First-principles data

Task: estimate the RPBE + transition-state theory with r2SCAN vibrations result for the Al adatom on Al/Li-terminated L12 Al3Li(111) (top atoms shifted to the lowest form found in the cut's own cell) (remark: the same calculation in r2SCAN missed its lab check on pure metals' adatoms; its lowest form is Al on Li's site plus Li adatom; this form of the face wouldn't be stable in equilibrium).
Answer: log10 of the defect's own diffusion coefficient in cm²/s at 300 °C (along [10-1]) -9.8, log10 of the surface mass-transport diffusivity δD in cm³/s at 100 °C (along [10-1], stoichiometric crystal) -26.9, log10 of the surface mass-transport diffusivity δD in cm³/s at 300 °C (along [10-1], stoichiometric crystal) -20.8 and log10 of the surface mass-transport diffusivity δD in cm³/s at 400 °C (along [10-1], stoichiometric crystal) -19.1

Q: What does rev-vdW-DF2 give for Ti(cyclo[CCHCHCHCH])(N(CH3)2)3 adsorbed on Si-terminated TiSi(210) (axes b < c < a) (remark: this method missed its lab check)?
A: The formation energy (against Ti(s), CH4(g), NH3(g) and H2(g)) is 7.27 eV.

Q: What does rev-vdW-DF2 give for the reaction Rh(acac)* + H* → Rh* + Hacac* on Al/Rh-terminated RhAl(110) (Hacac: acetylacetone (enol), acac: acetylacetonate) (remark: this method puts whole depositions too far uphill)?
A: The reaction energy (each species adsorbed separately) is 0.86 eV.

Q: What does PBE0-D3(BJ)//ωB97X-D3(BJ) give for the gas-phase dissociation GeH3Br → GeH2Br + H (remark: not checked against measurements)?
A: The bond dissociation energy at 0 K is 3.34 eV.

Q: What does r2SCAN give for an O atom (bonded to 2 Ga and 1 Zn; 2.74 Å from the defect) at an O vacancy holding one H (charge +1; as H on metal; the missing O was bonded to 2 In and 1 Ga; nearest metals Ga at 1.9 Å, In at 2.1 Å, In at 2.5 Å, Ga at 3.3 Å and In at 3.7 Å) in InGaZnO4 in a low-density amorphous state at 4.75 g/cm³ (remark: such values missed their lab check; a learned potential made the glass)?
A: The quadrupole coupling C_Q of ¹⁷O is 5.48 MHz and the field-gradient asymmetry η is 0.56.

Task: estimate the r2SCAN+rVV10 result for the reaction N-H* + HfCl4 → N-HfCl3* + HCl at a full inhibitor layer of hexafluoroacetylacetone (enol) (bound by Hhfac + NH2* → C5HO2F6* + NH3; 1.7 per nm²), less one molecule per cell, on amorphous Si3N4 with 4.3 NH2 and 4.3 NH per nm² (1.16 nm² cell) (remark: not checked against measurements; an unconfirmed saddle; its edge-sharing tetrahedra may be unusually reactive; one patch of a glass that a learned potential made; the slab has a lower form).
Answer: transition-state energy (relative to the separated reactants) -0.48 eV, activation barrier (from the adsorbed state) 1.38 eV and shift of the transition-state energy by the inhibitor (inhibited less uninhibited surface, each at its best site) 0.81 eV

Q: What does transition-state theory on rev-vdW-DF2//r2SCAN+rVV10 (no better than guessing on published processes) give for the initial uptake of MoCl5 after the inhibitor C6H6 (100 Pa; a full layer wherever it stays) on pristine Mo(110) compared with an amorphous Si3N4 surface carrying 4.3 NH2 and 4.3 NH groups per nm² (partial pressure of the precursor: 10 Pa) (remark: this method missed its lab check on sticking probabilities; first steps on ideal surfaces, not a film's selectivity; one patch of a glass that a learned potential made; the slab has a lower form; this approach missed its lab check on selectivity; uptake on Mo(110) may be too high; uptake on Si3N4 may be too high)?
A: The log10 of the uptake rate on Mo(110) over that on Si3N4 (250 °C) is 0.0 and the log10 of the uptake rate on Mo(110) over that on Si3N4 (400 °C) is 0.5.

Q: What does scalar-relativistic Hartree-Fock give for an isolated K⁰–Tl⁰ atom pair (lowest electronic state found, relative to the separated-atom limit) (remark: not checked against measurements)?
A: The interaction energy (0.7 Å apart) is 724.7 eV, the interaction energy (0.8 Å apart) is 439.8 eV and the interaction energy (0.9 Å apart) is 278.2 eV.

Q: What does r2SCAN+rVV10 give for a gain peak (mostly the antisymmetric C-H stretch of CH3 bonded to N; the higher in wavenumber of 2 such) in the infrared difference spectrum (after less before, reacting groups only, field normal to the surface, 20 cm-1 line width) of the step Si-H* + Hf(NMe2)4 → Si-Hf(NMe2)3* + HNMe2 on (2×1)-reconstructed Si0.5Ge0.5(100) surface with each dimer atom capped by a single H (cell area 1.2 nm²) (remark: one random arrangement of the alloy; the product may have lower forms)?
A: The harmonic wavenumber is 3083 cm-1.

Q: What does rev-vdW-DF2 give for the hydrogen atom adsorbed on the Al termination of Al3Ta(110) (adsorbate density 10.0 H nm⁻² (7/cell), lowest-energy position of the weakest-bound atom, remaining adsorbates on the surface)?
A: The largest displacement of a host atom (in the cell, from all its H atoms together) is 0.19 Å and the strain energy of the host lattice (in the cell, from all its H atoms together) is 0.36 eV.

Task: estimate the r2SCAN-D4//ωB97X-D3(BJ) result for dissociative attachment (e + AlF → Al + F⁻, gas phase) (remark: not checked against measurements).
Answer: thermochemical threshold energy at 0 K 3.54 eV

Task: estimate the B2GP-PLYP-D3(BJ)//ωB97X-D3(BJ) result for gaseous VO(OiPr) (name: isopropoxooxovanadium) (remark: not checked against measurements; spin-contaminated).
Answer: vertical ionization energy 7.96 eV

Q: What does r2SCAN give for the Σ87 (11 -7 2)[11-2] symmetric tilt grain boundary in bcc W (remark: not checked against measurements)?
A: The work of separation is 4.92 J/m².

Task: estimate the DD-PBE0 on HSE06 geometries result for a C interstitial (C_{i}) in baddeleyite-type HfO2 (defect charge -1, electron spin 1/2, point symmetry ~C1) (remark: this charge is never the stable one).
Answer: net spin on all the C atoms 0.59 electrons, net spin on all the Hf atoms 0.10 electrons and net spin on all the O atoms 0.30 electrons

Q: What does optB88-vdW//r2SCAN+rVV10 give for the reaction Ru(EtCp)* + H2 → RuH* + EtCpH on methylated amorphous SiO2 (a model of SiOCH), with 2.8 Si-CH3 and 1.4 OH per nm², carrying the product of O-H* + Ru(EtCp)(dmpd) → O-Ru(EtCp)* + Hdmpd (1.45 nm² supercell) (remark: not checked against measurements; a structure isn't fully relaxed; one patch of a glass that a learned potential made; the precursor's own reaction is doubtful; the slab may have a lower form)?
A: The reaction energy (from the separated reactants to the separated products) is 3.94 eV.

Task: estimate the PBEsol on r2SCAN+rVV10 geometries result for an MFM capacitor at V = 0 (film: Pca21 Hf0.5Zr0.5O2 (001), both electrodes: TiN (111) with Ti termination) (monodomain ordered-alloy film 8 cation layers thick, rock-salt TiN strained into registry with it, atomically sharp interfaces, cubic fluorite taken as zero polarization, N added to the top interface at 1/2 per outermost cation, Pup state (toward the top electrode)) (remark: not checked against measurements; a band edge is near the Fermi level in r2SCAN+rVV10, so carriers may spill into the film).
Answer: out-of-plane electric field in the film (negative if it opposes the polarization) -2.2 MV/cm

Task: estimate the r2SCAN+rVV10 result for a vacancy of Se beside a vacancy of Se across the layer in free-standing monolayer SnSe (puckered) (remark: one charge is never the lowest in HSE06 (negative U); such values missed their lab check).
Answer: transition level above valence band (+1/0) 0.23 eV, transition level below conduction band (+1/0) 1.15 eV and transition level relative to the vacuum level (+1/0) -4.42 eV

Task: estimate the scalar-relativistic r2SCAN result for an isolated In⁰–Hf⁰ atom pair (lowest electronic state found, relative to the separated-atom limit) (remark: not checked against measurements).
Answer: interaction energy (0.4 Å apart) 7875.1 eV, interaction energy (0.45 Å apart) 5424.6 eV, interaction energy (0.5 Å apart) 3831.7 eV, interaction energy (0.6 Å apart) 2066.8 eV, interaction energy (0.7 Å apart) 1181.3 eV and interaction energy (0.8 Å apart) 691.7 eV

Q: What does r2SCAN give for Cl at the (10-12)[1-210] symmetric tilt grain boundary in hcp Ru (substituting for Ru, 1.46 solute atoms per nm²)?
A: The shortest Cl-Ru distance is 2.28 Å, the Bader charge of the Cl solute is -0.54 e and the expansion normal to the boundary, relative to the clean one is -0.01 Å.

Task: estimate the LDA result for Pca2₁ ZrO2 with La on 12.5% and Nb on 12.5% of the cation sites (no applied stress, one SQS realization with cell contents Zr24La4Nb4O64) (remark: linear only in small fields; functionals disagree widely).
Answer: mean static permittivity (at fixed strain) 34.5, static permittivity along the long axis a (at fixed strain) 24.4, static permittivity along b (at fixed strain) 33.5 and static permittivity along the polar axis c (at fixed strain) 45.5

Task: estimate the rev-vdW-DF2 result for interstitial vanadium inside the layer in free-standing monolayer 2H-MoTe2 (remark: not checked against measurements).
Answer: binding energy of the free neutral atom to the sheet (positive if bound) 4.54 eV

Q: What does scalar-relativistic r2SCAN give for an isolated Fe⁰–Mo⁰ atom pair (lowest state identified, spin-unrestricted SCF)?
A: The net number of unpaired spins (0.6 Å apart) is 4, the net number of unpaired spins (0.7 Å apart) is 2, the net number of unpaired spins (0.8 Å apart) is 2, the net number of unpaired spins (0.9 Å apart) is 2, the net number of unpaired spins (1 Å apart) is 2 and the net number of unpaired spins (1.5 Å apart) is 2.

Task: estimate the r2SCAN + Landauer transport result for Si substituting for Ru at the Σ3 (111)[1-10] symmetric tilt grain boundary in CsCl-type RuAl (solute concentration per unit boundary area: 6.49 nm⁻²) (remark: this method missed its lab check on pure metals' clean boundaries; the functionals differ widely on the added resistance; may not be converged).
Answer: specific resistance added to the clean boundary's 0.22 fΩ m², specific resistance 1.72 fΩ m², mean electron reflection probability 70.5 % and Landauer conductance per area 0.4090 ×10¹⁵ S/m²

Task: estimate the PBE0-D3(BJ)//ωB97X-D3(BJ) result for gaseous SiI (name: iodosilylidyne radical).
Answer: adiabatic ionization energy 7.33 eV